Q: What does r²SCAN+rVV10 give for interstitial tin within the layer of free-standing single-layer 1T-SnSe2 (remark: depends on the cell's size; a carrier spreads over the cell; the same atoms are lower as another defect; not checked against measurements)?
A: The binding energy of the free neutral atom to the sheet (positive if bound) is 2.47 eV.

Q: What does rev-vdW-DF2 give for interstitial Se inside the layer in free-standing monolayer 1T-PtSe2 (remark: depends on the cell's size; the same atoms are lower as another defect; not checked against measurements)?
A: The binding energy of the free neutral atom to the sheet (positive if bound) is 0.42 eV.

Q: What does HSE06 hybrid DFT give for Ru adatom on free-standing monolayer 2H-WS2 (remark: not checked against measurements)?
A: The binding energy of the free neutral atom to the sheet (positive if bound) is 1.68 eV.

Task: estimate the rev-vdW-DF2 result for isolated Se adatom on an unsupported GaSe monolayer (remark: the same atoms are lower as another defect; not checked against measurements).
Answer: binding energy of the free neutral atom to the sheet (positive if bound) 1.30 eV

Q: What does HSE06 hybrid DFT give for Ni adatom on free-standing monolayer 2H-MoSe2 (remark: not checked against measurements)?
A: The binding energy of the free neutral atom to the sheet (positive if bound) is 1.53 eV.

Task: estimate the rev-vdW-DF2 result for interstitial hydrogen within the layer of free-standing single-layer 1T-ZrS2 (remark: depends on the cell's size; the same atoms are lower as another defect; not checked against measurements).
Answer: binding energy of the free neutral atom to the sheet (positive if bound) 0.93 eV

Task: estimate the rev-vdW-DF2 result for a single-atom Ti adsorbate on the S face of unsupported Janus 2H WSSe monolayer (remark: not checked against measurements).
Answer: binding energy of the free neutral atom to the sheet (positive if bound) 3.29 eV

Task: estimate the HSE06 hybrid DFT result for In adatom on free-standing monolayer 2H-MoS2 (remark: depends on the cell's size; not checked against measurements).
Answer: binding energy of the free neutral atom to the sheet (positive if bound) 1.08 eV

Task: estimate the rev-vdW-DF2 result for C adsorbed on free-standing monolayer 1T-SnS2 (remark: the same atoms are lower as another defect; not checked against measurements).
Answer: binding energy of the free neutral atom to the sheet (positive if bound) 3.81 eV

Q: What does rev-vdW-DF2 give for isolated In adatom on an unsupported InSe monolayer (remark: depends on the cell's size; not checked against measurements)?
A: The binding energy of the free neutral atom to the sheet (positive if bound) is 1.73 eV.

Task: estimate the HSE06 hybrid DFT result for Y adsorbed on free-standing single-layer h-BN (remark: not checked against measurements).
Answer: binding energy of the free neutral atom to the sheet (positive if bound) 0.12 eV

Q: What does HSE06 hybrid DFT give for an adatom of Au on free-standing monolayer PdS2 (pentagonal) (remark: not checked against measurements)?
A: The binding energy of the free neutral atom to the sheet (positive if bound) is 0.54 eV.

Task: estimate the rev-vdW-DF2 result for S adsorbed on free-standing monolayer 1T-HfS2 (remark: not checked against measurements).
Answer: binding energy of the free neutral atom to the sheet (positive if bound) 2.33 eV

Task: estimate the r²SCAN+rVV10 result for an adatom of Ru on free-standing monolayer 2H-WSe2 (remark: the same atoms are lower as another defect; not checked against measurements).
Answer: binding energy of the free neutral atom to the sheet (positive if bound) 2.18 eV

Q: What does r²SCAN+rVV10 give for freestanding monolayer β-antimonene with one adsorbed Cl atom (remark: not checked against measurements)?
A: The binding energy of the free neutral atom to the sheet (positive if bound) is 2.02 eV.

Task: estimate the rev-vdW-DF2 result for isolated Cl adatom on an unsupported GaS monolayer (remark: not checked against measurements).
Answer: binding energy of the free neutral atom to the sheet (positive if bound) 1.26 eV

Q: What does HSE06 hybrid DFT give for a single-atom F adsorbate on the S face of unsupported Janus 2H MoSSe monolayer (remark: not checked against measurements)?
A: The binding energy of the free neutral atom to the sheet (positive if bound) is 1.10 eV.

Task: estimate the rev-vdW-DF2 result for H adsorbed on free-standing monolayer 1T-ZrSe2 (remark: depends on the cell's size; not checked against measurements).
Answer: binding energy of the free neutral atom to the sheet (positive if bound) 1.64 eV

Q: What does r²SCAN+rVV10 give for titanium adatom on free-standing single-layer phosphorene (remark: the same atoms are lower as another defect; not checked against measurements)?
A: The binding energy of the free neutral atom to the sheet (positive if bound) is 3.32 eV.

Q: What does r²SCAN+rVV10 give for the Au adatom on freestanding 1L β-arsenene (remark: not checked against measurements)?
A: The binding energy of the free neutral atom to the sheet (positive if bound) is 1.75 eV.

Task: estimate the r²SCAN+rVV10 result for isolated S adatom on an unsupported TiS3 monolayer (remark: depends on the cell's size; not checked against measurements).
Answer: binding energy of the free neutral atom to the sheet (positive if bound) 1.82 eV

Task: estimate the HSE06 hybrid DFT result for the adsorbed Se atom on suspended single-layer penta-PdSe2 (remark: depends on the cell's size; not checked against measurements).
Answer: binding energy of the free neutral atom to the sheet (positive if bound) 1.62 eV

Q: What does r²SCAN+rVV10 give for Al adsorbed on free-standing monolayer 1T-HfSe2 (remark: depends on the cell's size; not checked against measurements)?
A: The binding energy of the free neutral atom to the sheet (positive if bound) is 2.31 eV.

Q: What does rev-vdW-DF2 give for the N interstitial embedded within the layer of free-standing monolayer MoSi2N4 (remark: the same atoms are lower as another defect; not checked against measurements)?
A: The binding energy of the free neutral atom to the sheet (positive if bound) is -0.42 eV.